Simulation summary

cubic boron nitride, pair made of an interstitial hydrogen atom and a boron vacancy, charge 0, spin 1, about C3v symmetry / DD-PBE0 on HSE06 geometries (remark: such values missed their lab check; not corrected for spin contamination) / spin-spin contribution to the zero-field splitting D: 3673 MHz / absolute value of the rhombic ZFS parameter E (spin-spin part): 0.00 MHz
zinc-blende GaP (F-43m), N on P's site next to a vacancy of Ga, charge -1, spin 1, about C3v symmetry / HSE06 (remark: such values missed their lab check; not corrected for spin contamination) / spin-spin contribution to the zero-field splitting D: 808 MHz / absolute value of the rhombic ZFS parameter E (spin-spin part): 0.00 MHz